Computed values

DFT (PBEsol) predicts that hexagonal Zr5CoSb3 (No. 193) has a bulk modulus of 128 GPa. r²SCAN+rVV10 predicts that tetragonal YAsO3 (No. 92) has a bulk modulus of 94 GPa. r²SCAN+rVV10 gives monoclinic (OF2)(SF6) (No. 8) a bulk modulus of 9 GPa. r²SCAN+rVV10 predicts that cubic Cd3Sn (No. 221) has a bulk modulus of 57 GPa. DFT (r2SCAN) gives X2-Lu2SiO5 (C2/c) a bulk modulus of 110 GPa. When it is measured, the bulk modulus is 135 GPa. r²SCAN+rVV10 gives In5AsP4 (I-4) a bulk modulus of 68 GPa. DFT (r2SCAN) predicts that Dy2MgSi2 (P4/mbm) has a bulk modulus of 83 GPa. r²SCAN+rVV10 gives In2TiS5 (C2/m) a bulk modulus of 44 GPa.